Relaxed structures from a DFT study of Ga on Mg's site next to a vacancy of Mg in MgO (Fm-3m)

They can include metastable forms and reference structures, such as a clean host or a free molecule. Learned potentials proposed many of the starting structures, and made any amorphous part.

A periodic cell (GaMg78O80, charge +1, net moment 2 μB), relaxed in HSE06:
159
Lattice="4.2019 8.4039 -8.4039 8.4039 8.4039 4.2019 8.4039 -8.4039 4.2019" pbc="T T T"
Mg 4.218 6.301 -6.308
O 6.319 6.318 -6.312
Mg 6.347 8.388 -6.263
O 8.404 12.554 -6.289
O 8.405 8.492 -6.193
O 8.405 10.521 -4.261
O 8.392 2.096 -4.192
Mg 10.48 2.111 -4.201
Mg 4.206 4.195 -4.199
O 6.301 4.203 -4.201
Mg 8.397 4.206 -4.208
O 10.509 4.193 -4.2
O 4.21 6.306 -4.21
Mg 6.313 6.296 -4.2
O 8.404 6.304 -4.204
Mg 10.495 6.296 -4.199
O 6.301 8.408 -4.191
Mg 8.404 8.394 -4.161
O 10.507 8.409 -4.191
Mg 12.598 8.402 -4.199
Mg 10.507 10.51 -4.186
O 10.506 12.61 -4.206
O 8.377 0 -2.069
Mg 10.501 -0.002 -2.102
O 12.64 0.007 -2.135
Mg 4.2 2.047 -2.067
O 2.114 2.097 -2.084
O 6.284 2.095 -2.083
Mg 8.384 2.099 -2.099
O 10.501 2.089 -2.1
Mg 12.601 2.1 -2.105
O 14.78 2.095 -2.11
O 4.2 4.204 -2.097
Mg 6.295 4.206 -2.105
O 8.399 4.194 -2.096
Mg 10.501 4.199 -2.101
O 12.613 4.184 -2.108
Mg 14.701 4.22 -2.098
O 6.305 6.305 -2.098
Mg 8.405 6.297 -2.097
O 10.502 6.295 -2.103
Mg 12.601 6.299 -2.104
O 14.711 6.299 -2.106
Mg 16.801 6.323 -2.096
Mg 6.305 8.402 -2.093
O 8.404 8.413 -2.1
Mg 10.506 8.402 -2.099
O 12.604 8.404 -2.111
Mg 14.702 8.406 -2.107
Mg 8.406 10.511 -2.077
O 10.495 10.512 -2.109
Mg 12.605 10.51 -2.104
O 14.701 10.502 -2.108
Mg 16.8 10.502 -2.097
Mg 10.506 12.611 -2.099
O 12.607 12.614 -2.109
Mg 14.715 12.6 -2.101
O 16.808 12.588 -2.091
O 10.5 -4.195 0
Mg 6.243 -2.147 -0.002
O 8.384 -2.075 0.001
Mg 10.523 -2.113 -0.002
O 2.104 0.005 0.004
O 6.298 0.005 0.006
Mg 8.53 -0.006 -0.002
O 10.537 0 -0.008
Mg 12.623 -0.003 0.003
Mg 2.141 2.146 -0.016
Mg 6.261 2.146 -0.014
O 8.372 2.07 0.008
Mg 10.524 2.111 -0.002
O 12.62 2.094 -0.018
Mg 14.706 2.106 0.016
Mg 4.201 4.247 -0.009
O 6.309 4.218 0.008
Mg 8.402 4.209 0
O 10.498 4.19 -0.002
Mg 12.608 4.21 0.007
O 14.709 4.198 -0.004
Mg 16.802 4.209 0.008
Mg 6.311 6.31 0.001
O 8.409 6.306 0.007
Mg 10.515 6.299 -0.001
O 12.603 6.29 -0.016
Mg 14.69 6.302 0.002
O 16.799 6.301 0
Mg 18.891 6.293 0.004
Mg 8.413 8.403 0.002
O 10.495 8.405 -0.017
Mg 12.603 8.402 -0.031
O 14.712 8.403 -0.016
Mg 16.786 8.405 0
O 18.875 8.403 0.008
Mg 20.882 8.398 -0.008
Mg 10.515 10.508 0
O 12.601 10.517 -0.015
Mg 14.692 10.507 -0.004
O 4.201 2.216 0.088
Mg 4.202 -2.071 2.045
Ga 4.202 2.047 2.045
O 12.602 8.409 1.99
Mg 6.293 -4.209 2.103
O 8.403 -4.203 2.104
Mg 10.51 -4.196 2.097
O 6.289 -2.088 2.094
Mg 8.391 -2.102 2.096
O 10.501 -2.092 2.093
Mg 12.611 -2.099 2.097
Mg 6.262 -0.016 2.144
O 8.372 0.008 2.068
Mg 10.523 -0.001 2.109
O 12.611 -0.001 2.103
O 6.23 2.096 2.093
Mg 8.412 2.099 2.097
O 10.502 2.09 2.089
Mg 12.611 2.098 2.1
O 14.72 2.098 2.098
Mg 6.307 4.222 2.104
O 8.396 4.192 2.099
Mg 10.516 4.199 2.099
O 12.606 4.182 2.09
Mg 14.695 4.202 2.102
O 16.806 4.202 2.101
O 6.298 6.306 2.11
Mg 8.418 6.306 2.104
O 10.507 6.306 2.108
O 14.701 6.308 2.11
Mg 16.788 6.304 2.107
O 18.908 6.314 2.1
O 8.423 8.404 2.132
Mg 10.562 8.4 2.058
Mg 14.642 8.4 2.061
Mg 12.604 6.355 2.155
O 8.433 -6.334 4.212
Mg 8.404 -4.196 4.198
O 10.497 -4.186 4.205
O 8.396 -2.097 4.194
Mg 10.495 -2.094 4.197
O 12.605 -2.095 4.211
O 10.495 -0.001 4.192
Mg 12.606 0.002 4.202
O 14.715 -0.001 4.209
O 8.389 2.096 4.184
Mg 10.5 2.096 4.2
O 12.608 2.088 4.2
Mg 14.713 2.096 4.208
O 16.817 2.097 4.213
Mg 8.409 4.2 4.201
O 10.491 4.18 4.198
Mg 12.605 4.167 4.201
O 14.72 4.181 4.205
Mg 16.804 4.199 4.207
O 12.605 6.187 4.208
O 8.421 6.329 4.202
Mg 10.563 6.258 4.197
O 12.602 0.001 6.3
Mg 14.691 0.002 6.294
O 14.712 2.091 6.315
Mg 16.818 2.098 6.306

A periodic cell (GaMg78O80, net moment 1 μB), relaxed in HSE06:
159
Lattice="4.2019 8.4039 -8.4039 8.4039 8.4039 4.2019 8.4039 -8.4039 4.2019" pbc="T T T"
Mg 4.135 6.288 -6.338
O 6.309 6.306 -6.298
Mg 8.403 6.3 -6.301
Mg 6.307 8.394 -6.303
O 8.405 2.108 -4.203
Mg 10.505 2.137 -4.201
O 2.098 4.186 -4.186
Mg 4.191 4.205 -4.211
O 6.298 4.199 -4.206
Mg 8.396 4.206 -4.205
O 10.515 4.205 -4.2
O 4.207 6.31 -4.198
Mg 6.291 6.299 -4.213
O 8.403 6.301 -4.203
Mg 10.501 6.304 -4.202
O 12.613 6.303 -4.194
O 6.286 8.402 -4.213
Mg 8.398 8.397 -4.205
O 10.504 8.392 -4.202
O 8.385 10.478 -4.205
Mg 10.509 10.478 -4.202
O 10.488 12.479 -4.202
Mg 12.531 12.653 -4.2
O 12.599 0 -2.172
Mg 10.498 12.661 -2.158
Mg 10.491 -0.056 -2.128
O 8.415 -0.006 -2.117
O 2.096 2.09 -2.097
Mg 4.203 2.099 -2.105
O 6.306 2.089 -2.11
Mg 8.411 2.105 -2.096
O 10.508 2.112 -2.093
Mg 12.598 2.106 -2.098
O 14.702 2.098 -2.101
O 4.2 4.195 -2.104
Mg 6.3 4.196 -2.106
O 8.402 4.203 -2.104
Mg 10.496 4.204 -2.093
O 12.609 4.202 -2.102
Mg 14.72 4.2 -2.097
O 16.804 4.203 -2.098
O 6.301 6.303 -2.11
Mg 8.4 6.3 -2.105
O 10.502 6.301 -2.101
Mg 12.59 6.304 -2.108
O 14.727 6.3 -2.074
O 8.398 8.399 -2.106
Mg 10.499 8.402 -2.098
O 12.609 8.394 -2.092
Mg 14.718 8.402 -2.097
O 16.817 8.398 -2.084
Mg 8.411 10.501 -2.101
O 10.502 10.485 -2.088
Mg 12.596 10.511 -2.11
O 14.709 10.501 -2.095
O 12.599 12.614 -2.112
Mg 14.696 12.613 -2.109
Mg 6.311 -2.103 0.001
O 8.389 -2.102 0.023
Mg 10.507 -2.106 0.027
O 2.049 0.013 0
Mg 4.221 0.002 -0.003
O 6.31 -0.007 -0.01
Mg 8.413 0.003 0.007
O 10.512 0.014 0.01
Mg 12.596 -0.007 0.014
Mg 2.104 2.099 0.001
O 4.196 2.09 -0.003
Mg 6.308 2.107 0.006
O 8.403 2.1 0.001
Mg 10.497 2.097 0
O 12.61 2.097 -0.007
Mg 14.709 2.096 -0.002
Mg 4.212 4.196 -0.003
O 6.3 4.187 -0.017
Mg 8.389 4.206 0.009
O 10.498 4.201 0.005
Mg 12.586 4.189 0.003
O 14.72 4.224 -0.002
Mg 16.864 4.155 0
Mg 6.305 6.298 -0.027
O 8.408 6.31 -0.005
Mg 10.483 6.3 0.012
O 12.578 6.301 -0.002
Mg 14.584 6.295 -0.001
O 16.81 6.304 0
Ga 20.932 8.329 0.001
Mg 8.392 8.397 -0.015
O 10.489 8.402 0.012
Mg 12.588 8.413 -0.002
O 14.731 8.37 0
Mg 16.868 8.437 0
O 18.979 8.527 0.001
Mg 10.501 10.511 -0.007
O 12.611 10.496 -0.002
Mg 14.71 10.507 -0.004
O 6.288 6.307 1.972
O 4.203 -4.199 2.099
Mg 6.303 -4.2 2.095
O 8.404 -4.209 2.115
Mg 10.507 -4.21 2.102
O 6.301 -2.103 2.104
Mg 8.404 -2.1 2.106
O 10.502 -2.103 2.107
Mg 12.605 -2.104 2.098
O 4.197 -0.006 2.089
Mg 6.307 -0.002 2.098
O 8.407 -0.003 2.106
Mg 10.504 0.007 2.108
O 12.605 0.005 2.103
Mg 14.704 0.003 2.096
Mg 4.212 2.097 2.099
O 6.3 2.082 2.088
Mg 8.393 2.109 2.112
O 10.504 2.107 2.104
Mg 12.603 2.104 2.104
O 14.706 2.105 2.096
O 8.395 4.212 2.115
Mg 10.489 4.208 2.112
O 12.609 4.205 2.097
Mg 14.719 4.201 2.098
O 16.806 4.203 2.097
Mg 8.334 6.288 2.14
O 10.507 6.307 2.098
Mg 12.59 6.299 2.106
O 14.728 6.302 2.071
Mg 16.869 6.297 2.143
Mg 10.504 8.396 2.101
O 12.606 8.398 2.101
Mg 14.723 8.4 2.096
Mg 6.295 4.257 2.159
O 18.895 6.307 2.231
O 8.395 8.402 2.175
O 8.416 -6.358 4.204
Mg 8.41 -4.188 4.205
O 10.501 -4.208 4.207
Mg 10.513 -2.1 4.2
O 12.59 -2.102 4.181
Mg 8.409 0.001 4.206
O 10.511 -0.004 4.211
Mg 12.612 0.003 4.199
O 14.711 0.013 4.193
O 8.412 2.087 4.206
Mg 10.493 2.111 4.205
O 12.604 2.102 4.203
Mg 14.706 2.097 4.206
O 16.804 2.09 4.21
O 10.502 4.205 4.203
Mg 12.606 4.198 4.2
O 14.709 4.206 4.197
Mg 16.817 4.198 4.203
Mg 10.525 6.294 4.204
O 12.612 6.31 4.195
O 8.518 6.39 4.204
Mg 12.665 -2.107 6.26
Mg 14.691 -0.056 6.331
Mg 12.612 2.106 6.299
O 14.709 2.111 6.297
Mg 16.8 2.105 6.3

A periodic cell (GaMg78O80, charge -1), relaxed in HSE06:
159
Lattice="4.2019 8.4039 -8.4039 8.4039 8.4039 4.2019 8.4039 -8.4039 4.2019" pbc="T T T"
Mg 4.136 6.288 -6.336
O 6.311 6.307 -6.294
Mg 8.405 6.301 -6.301
Mg 6.309 8.399 -6.3
Mg 8.415 10.516 -6.292
O 8.407 2.099 -4.202
Mg 10.497 2.126 -4.202
O 2.1 4.188 -4.182
Mg 4.191 4.206 -4.209
O 6.301 4.198 -4.204
Mg 8.398 4.199 -4.204
O 10.513 4.203 -4.203
O 4.215 6.31 -4.19
Mg 6.293 6.3 -4.209
O 8.404 6.302 -4.202
Mg 10.505 6.305 -4.203
O 6.29 8.403 -4.211
Mg 8.4 8.405 -4.204
O 10.503 8.394 -4.205
O 8.389 10.485 -4.205
Mg 10.503 10.489 -4.202
O 10.509 12.47 -4.202
Mg 12.533 12.65 -4.201
O 12.606 0 -2.169
Mg 10.501 12.67 -2.166
Mg 10.491 -0.065 -2.133
O 8.415 0 -2.111
O 2.096 2.093 -2.096
Mg 4.204 2.102 -2.103
O 6.305 2.095 -2.103
Mg 8.411 2.092 -2.107
O 10.51 2.11 -2.094
Mg 12.6 2.107 -2.097
O 14.702 2.096 -2.104
O 4.201 4.198 -2.1
Mg 6.302 4.194 -2.104
O 8.406 4.202 -2.106
Mg 10.501 4.202 -2.094
O 12.601 4.196 -2.109
Mg 14.718 4.211 -2.088
O 6.306 6.303 -2.108
Mg 8.404 6.301 -2.104
O 10.506 6.301 -2.103
Mg 12.606 6.305 -2.101
O 14.688 6.302 -2.115
O 8.401 8.401 -2.108
Mg 10.503 8.405 -2.099
O 12.6 8.401 -2.099
Mg 14.713 8.395 -2.091
O 16.817 8.404 -2.09
Mg 8.413 10.515 -2.113
O 10.503 10.486 -2.087
Mg 12.595 10.511 -2.109
O 14.707 10.505 -2.1
Mg 16.814 10.496 -2.095
O 12.605 12.614 -2.11
Mg 14.698 12.61 -2.107
Mg 16.874 6.299 -2.036
Mg 6.316 -2.102 -0.013
O 8.391 -2.102 0.019
Mg 10.5 -2.106 0.02
O 2.049 0.015 0.001
Mg 4.222 0.005 -0.001
O 6.307 -0.001 -0.006
Mg 8.412 -0.009 -0.005
O 10.514 0.014 0.013
Mg 12.597 -0.007 0.015
Mg 2.106 2.104 0.004
O 4.196 2.094 0
Mg 6.308 2.108 0.006
O 8.407 2.1 0
Mg 10.5 2.095 -0.002
O 12.604 2.089 -0.007
Mg 14.716 2.112 -0.002
Mg 4.214 4.21 0.01
O 6.305 4.187 -0.019
Mg 8.393 4.205 0.007
O 10.503 4.201 0.003
Mg 12.603 4.198 0.003
O 14.685 4.188 -0.002
Mg 16.875 4.269 0
Mg 6.3 6.298 -0.019
O 8.419 6.311 -0.011
Mg 10.497 6.301 0.01
O 12.595 6.302 -0.002
Mg 14.691 6.3 -0.001
O 16.673 6.307 0
Mg 16.855 8.331 0
Ga 20.935 8.329 0.001
Mg 8.395 8.398 -0.016
O 10.493 8.403 0.011
Mg 12.603 8.409 -0.001
O 14.687 8.416 0.001
O 18.997 8.528 0
Mg 10.503 10.514 -0.009
O 12.603 10.507 0
Mg 14.712 10.494 -0.003
O 6.309 6.307 1.961
Mg 16.874 6.298 2.035
O 4.203 -4.201 2.101
Mg 6.303 -4.202 2.093
O 8.403 -4.208 2.113
Mg 10.507 -4.207 2.103
O 6.299 -2.102 2.102
Mg 8.403 -2.099 2.101
O 10.503 -2.102 2.108
Mg 12.605 -2.103 2.104
O 4.197 -0.003 2.091
Mg 6.308 0.001 2.096
O 8.406 -0.002 2.103
Mg 10.504 0.005 2.108
O 12.607 0.003 2.105
Mg 14.706 0.006 2.099
O 6.303 2.082 2.086
Mg 8.394 2.107 2.11
O 10.504 2.106 2.104
Mg 12.605 2.102 2.105
O 14.706 2.103 2.1
O 4.201 4.2 2.099
O 8.404 4.211 2.111
Mg 10.495 4.208 2.11
O 12.602 4.199 2.103
Mg 14.717 4.211 2.09
O 16.808 4.2 2.102
Mg 8.338 6.288 2.135
O 10.512 6.307 2.097
Mg 12.606 6.301 2.099
O 14.688 6.303 2.113
Mg 10.509 8.397 2.099
O 12.597 8.406 2.109
Mg 14.718 8.394 2.09
Mg 6.299 4.266 2.166
O 18.914 6.307 2.242
O 8.403 8.404 2.17
O 8.419 -6.354 4.203
Mg 8.41 -4.187 4.204
O 10.499 -4.21 4.203
O 8.401 -2.101 4.199
Mg 10.518 -2.1 4.214
O 12.595 -2.101 4.186
Mg 8.409 0.001 4.205
O 10.51 0 4.207
Mg 12.612 -0.009 4.211
O 14.716 0.015 4.191
O 8.417 2.084 4.203
Mg 10.496 2.108 4.207
O 12.604 2.1 4.205
Mg 14.708 2.097 4.205
O 16.807 2.091 4.209
O 10.503 4.205 4.204
Mg 12.607 4.196 4.201
O 14.707 4.201 4.201
Mg 16.817 4.21 4.191
Mg 10.53 6.294 4.204
O 12.604 6.311 4.205
O 8.528 6.39 4.203
Mg 14.693 -0.065 6.336
O 14.712 2.11 6.296
Mg 16.801 2.107 6.299

A periodic cell (GaMg78O80, charge +1, net moment 2 μB), relaxed in DD-r2SCAN (33.3% exact exchange):
159
Lattice="4.1658 8.3316 -8.3316 8.3316 8.3316 4.1658 8.3316 -8.3316 4.1658" pbc="T T T"
Mg 4.182 6.248 -6.254
O 6.263 6.265 -6.257
Mg 6.292 8.317 -6.198
O 8.332 12.443 -6.235
O 8.333 8.421 -6.141
O 8.32 2.079 -4.155
Mg 10.392 2.094 -4.164
Mg 4.169 4.159 -4.162
O 6.247 4.167 -4.164
Mg 8.326 4.17 -4.171
O 10.419 4.158 -4.163
Mg 6.259 6.242 -4.162
Mg 10.405 6.242 -4.162
O 4.174 6.253 -4.173
O 8.332 6.251 -4.167
O 6.247 8.337 -4.153
O 10.416 8.338 -4.153
Mg 12.491 8.331 -4.163
O 8.333 10.43 -4.227
O 10.415 12.502 -4.169
Mg 8.332 8.322 -4.124
Mg 10.417 10.422 -4.149
Mg 10.411 -0.001 -2.083
O 12.533 0.008 -2.118
O 2.095 2.079 -2.065
O 6.231 2.077 -2.064
Mg 8.312 2.081 -2.08
O 10.411 2.072 -2.081
Mg 12.496 2.082 -2.087
O 14.655 2.077 -2.091
O 12.505 4.149 -2.089
O 4.164 4.169 -2.078
Mg 6.241 4.171 -2.087
O 8.327 4.159 -2.077
Mg 10.411 4.163 -2.082
Mg 14.574 4.185 -2.078
Mg 8.333 6.244 -2.078
O 10.412 6.242 -2.085
Mg 12.493 6.246 -2.086
O 14.585 6.245 -2.087
O 6.251 6.251 -2.079
Mg 16.657 6.268 -2.078
Mg 6.25 8.331 -2.074
O 8.331 8.341 -2.082
Mg 10.416 8.33 -2.08
O 12.496 8.332 -2.093
Mg 14.576 8.334 -2.088
Mg 8.333 10.421 -2.061
O 10.405 10.423 -2.09
Mg 12.497 10.42 -2.086
O 14.575 10.412 -2.089
Mg 16.656 10.412 -2.079
Mg 10.416 12.504 -2.08
O 12.498 12.506 -2.09
Mg 14.589 12.492 -2.081
O 16.664 12.48 -2.072
O 8.302 0.001 -2.048
Mg 4.164 2.028 -2.046
O 10.409 -4.158 0.001
Mg 6.186 -2.138 -0.002
O 8.309 -2.054 0.002
Mg 10.432 -2.095 -0.002
O 2.105 0.007 0.007
O 6.225 0.007 0.009
Mg 8.464 -0.004 -0.001
O 10.448 0.001 -0.007
Mg 12.514 -0.002 0.003
Mg 2.122 2.139 -0.015
Mg 6.208 2.139 -0.014
O 8.298 2.051 0.009
Mg 10.432 2.094 -0.002
O 12.512 2.077 -0.017
Mg 14.579 2.09 0.018
Mg 4.165 4.212 -0.009
O 6.254 4.184 0.009
Mg 8.331 4.173 0.001
O 10.408 4.156 -0.001
Mg 12.499 4.175 0.008
O 14.583 4.162 -0.004
Mg 16.658 4.175 0.01
Mg 10.425 6.245 -0.001
O 12.495 6.237 -0.016
Mg 14.564 6.248 0.002
O 16.655 6.247 0
Mg 18.73 6.24 0.005
Mg 6.257 6.257 0.002
O 8.337 6.253 0.008
Mg 8.34 8.332 0.003
O 10.404 8.333 -0.019
Mg 12.495 8.331 -0.03
O 14.586 8.332 -0.018
Mg 16.643 8.334 0.001
O 18.711 8.331 0.009
Mg 20.695 8.328 -0.006
Mg 10.425 10.419 -0.001
O 12.493 10.427 -0.015
Mg 14.566 10.418 -0.004
O 4.165 2.195 0.089
Mg 4.166 -2.05 2.026
O 8.298 0.009 2.05
Ga 4.166 2.031 2.03
Mg 10.475 8.328 2.03
O 12.494 8.337 1.972
Mg 14.513 8.329 2.033
Mg 6.239 -4.173 2.086
O 8.331 -4.165 2.087
Mg 10.419 -4.158 2.079
O 6.235 -2.069 2.077
Mg 8.318 -2.082 2.078
O 10.411 -2.073 2.076
Mg 12.503 -2.079 2.08
Mg 6.208 -0.015 2.137
Mg 10.431 0 2.092
O 12.502 0 2.085
O 6.175 2.079 2.076
Mg 8.337 2.082 2.08
O 10.411 2.072 2.072
Mg 12.502 2.081 2.082
O 14.593 2.081 2.08
O 12.497 4.146 2.072
Mg 6.254 4.187 2.088
O 8.324 4.157 2.082
Mg 10.425 4.162 2.08
Mg 14.568 4.166 2.084
O 16.662 4.166 2.083
O 6.244 6.252 2.093
Mg 8.347 6.254 2.087
O 10.416 6.253 2.091
Mg 12.495 6.302 2.138
O 14.575 6.255 2.092
Mg 16.643 6.252 2.09
O 18.745 6.26 2.083
O 8.354 8.332 2.117
O 8.316 2.079 4.149
O 8.363 -6.28 4.176
Mg 8.33 -4.16 4.163
O 10.407 -4.147 4.169
O 8.323 -2.078 4.159
Mg 10.405 -2.075 4.162
O 12.497 -2.077 4.175
O 10.405 0 4.157
Mg 12.497 0.003 4.167
O 14.589 0 4.174
Mg 10.41 2.078 4.164
O 12.499 2.071 4.165
Mg 14.586 2.079 4.172
O 16.672 2.08 4.177
O 10.4 4.143 4.163
Mg 12.497 4.132 4.165
O 14.594 4.143 4.169
Mg 8.336 4.166 4.166
Mg 16.66 4.164 4.171
O 12.497 6.133 4.172
Mg 10.476 6.194 4.162
O 8.352 6.278 4.166
O 12.494 0.001 6.247
Mg 14.566 0.003 6.24
O 14.586 2.073 6.262
Mg 16.674 2.08 6.253

A periodic cell (GaMg78O80, net moment 1 μB), relaxed in DD-r2SCAN (33.3% exact exchange):
159
Lattice="4.1658 8.3316 -8.3316 8.3316 8.3316 4.1658 8.3316 -8.3316 4.1658" pbc="T T T"
Mg 4.099 6.234 -6.282
Mg 8.331 6.247 -6.246
O 6.255 6.253 -6.244
Mg 6.253 8.323 -6.247
O 8.333 2.093 -4.166
Mg 10.415 2.12 -4.165
Mg 4.155 4.169 -4.174
O 6.244 4.163 -4.17
Mg 8.325 4.172 -4.168
O 10.425 4.17 -4.163
Mg 6.238 6.246 -4.176
O 8.331 6.248 -4.167
O 12.505 6.249 -4.158
O 4.172 6.256 -4.16
Mg 10.412 6.251 -4.166
O 6.233 8.331 -4.176
Mg 8.327 8.325 -4.168
O 10.415 8.32 -4.165
O 8.314 10.387 -4.168
Mg 10.422 10.39 -4.165
O 10.397 12.373 -4.165
Mg 12.422 12.548 -4.164
O 2.08 4.152 -4.149
O 12.492 0.001 -2.155
Mg 10.401 -0.056 -2.109
O 8.343 -0.006 -2.098
O 2.079 2.073 -2.078
Mg 4.168 2.081 -2.086
O 6.253 2.072 -2.091
Mg 8.339 2.088 -2.076
O 10.418 2.093 -2.076
Mg 12.491 2.089 -2.079
O 14.577 2.081 -2.082
O 4.164 4.159 -2.085
Mg 6.247 4.161 -2.088
O 8.331 4.167 -2.086
Mg 10.407 4.168 -2.074
O 12.502 4.166 -2.084
Mg 14.595 4.166 -2.078
O 16.66 4.168 -2.079
O 6.248 6.249 -2.091
Mg 8.329 6.247 -2.086
O 10.413 6.248 -2.083
O 14.604 6.247 -2.053
Mg 12.482 6.25 -2.091
O 8.327 8.328 -2.087
Mg 10.41 8.33 -2.08
O 12.501 8.323 -2.073
Mg 14.592 8.331 -2.078
O 16.672 8.327 -2.065
Mg 8.34 10.41 -2.081
O 10.412 10.396 -2.069
Mg 12.488 10.422 -2.091
O 14.583 10.412 -2.077
O 12.492 12.505 -2.092
Mg 14.57 12.505 -2.09
Mg 10.409 12.553 -2.14
Mg 6.256 -2.084 0.001
O 8.318 -2.083 0.025
Mg 10.42 -2.087 0.027
O 2.028 0.013 0
Mg 4.182 0.003 -0.003
O 6.255 -0.006 -0.01
Mg 8.341 0.004 0.009
O 10.422 0.014 0.01
Mg 12.488 -0.006 0.012
Mg 2.086 2.082 0.002
O 4.16 2.073 -0.003
Mg 6.254 2.089 0.006
O 8.332 2.083 0.002
Mg 10.408 2.08 0
O 12.502 2.08 -0.007
Mg 14.582 2.079 -0.001
Mg 16.722 4.108 0.001
Mg 4.177 4.16 -0.003
O 6.246 4.152 -0.017
Mg 8.317 4.17 0.01
O 10.409 4.165 0.005
Mg 12.479 4.153 0.003
O 14.598 4.192 -0.001
Mg 6.253 6.244 -0.027
Mg 10.393 6.247 0.012
O 12.467 6.248 -0.001
Mg 14.448 6.243 -0.001
O 8.337 6.257 -0.005
O 16.685 6.253 0.001
Mg 8.32 8.325 -0.011
O 10.4 8.331 0.012
Mg 12.48 8.343 -0.001
O 14.607 8.297 0.001
Ga 20.753 8.26 0.002
Mg 16.725 8.378 0.001
O 18.816 8.452 0.001
Mg 10.412 10.422 -0.007
O 12.503 10.406 -0.001
Mg 14.582 10.417 -0.004
O 6.233 6.254 1.955
O 4.167 -4.162 2.081
Mg 6.249 -4.163 2.078
O 8.332 -4.172 2.097
Mg 10.418 -4.172 2.084
O 6.247 -2.084 2.087
Mg 8.332 -2.081 2.089
O 10.412 -2.084 2.09
Mg 12.498 -2.085 2.08
O 4.161 -0.005 2.071
Mg 6.253 -0.001 2.081
O 8.335 -0.002 2.088
Mg 10.414 0.008 2.09
O 12.497 0.005 2.084
Mg 14.578 0.003 2.079
Mg 4.176 2.079 2.081
O 6.246 2.065 2.071
Mg 8.321 2.092 2.095
O 10.414 2.089 2.086
Mg 12.495 2.086 2.086
O 14.581 2.088 2.078
Mg 6.243 4.222 2.141
O 8.324 4.176 2.096
Mg 10.399 4.173 2.094
O 12.502 4.17 2.079
Mg 14.593 4.166 2.08
O 16.661 4.169 2.079
Mg 8.261 6.234 2.121
Mg 12.482 6.246 2.09
O 14.604 6.248 2.051
Mg 16.726 6.244 2.138
O 10.416 6.254 2.081
Mg 10.414 8.325 2.082
O 12.498 8.326 2.083
Mg 14.597 8.328 2.078
O 18.733 6.254 2.212
O 8.324 8.331 2.158
O 12.483 -2.084 4.143
O 8.343 -6.306 4.169
Mg 8.338 -4.153 4.169
O 10.411 -4.171 4.171
Mg 10.422 -2.082 4.165
Mg 8.338 0.002 4.17
O 10.422 -0.003 4.175
Mg 12.504 0.005 4.162
O 14.584 0.013 4.157
O 8.341 2.069 4.17
Mg 10.403 2.094 4.169
O 12.496 2.085 4.167
Mg 14.58 2.08 4.17
O 16.66 2.073 4.175
O 10.412 4.17 4.167
Mg 12.497 4.163 4.164
O 14.583 4.171 4.161
Mg 16.673 4.161 4.169
Mg 10.433 6.24 4.169
O 8.443 6.338 4.168
O 12.503 6.256 4.159
Mg 12.558 -2.088 6.194
Mg 12.503 2.089 6.243
O 14.582 2.093 6.244
Mg 16.656 2.087 6.246
Mg 14.566 -0.056 6.277
